Relaxed structures from a DFT study of the aqueous cleavage of the Si-O bond of Si(OSi(OH)3)(OH)2-OSi(OH)3 (a cluster model of SiO2) by HF2⁻; 3 further explicit waters

They can include metastable forms and fragments. Learned potentials proposed many of the starting structures.

An intermediate (2 F, 15 H, 13 O and 3 Si atoms, charge -1, singlet), relaxed in B3LYP-D4 in a continuum of water:
33
pbc="F F F"
O -2.153 -0.999 0.526
Si -1.83 -1.22 -1.077
O -2.861 -0.271 -1.907
O -2.093 -2.762 -1.55
O -0.292 -0.813 -1.379
Si 1.152 -0.295 -0.771
O 2.602 -0.534 -1.548
O 1.363 -1.91 0.043
O 1.121 0.498 0.676
Si 0.273 1.378 1.742
O 0.902 2.865 1.929
O -1.284 1.541 1.223
O 0.328 0.648 3.207
F 0.957 1.239 -1.65
F 0.356 -3.856 -0.91
O 1.673 3.658 -0.55
O -1.698 2.208 -1.527
O -0.285 -1.931 2.276
H -1.597 -1.475 1.193
H -2.606 0.686 -1.871
H -1.323 -3.35 -1.4
H 2.865 0.198 -2.125
H 2.269 -2.095 0.333
H 1.228 3.276 1.086
H -1.762 0.695 1.058
H 0.133 -0.314 3.158
H 0.829 -3.01 -0.51
H 1.501 2.816 -1.023
H 2.628 3.803 -0.635
H -0.787 1.955 -1.774
H -1.661 2.2 -0.548
H 0.406 -2.043 1.578
H -0.353 -2.786 2.728
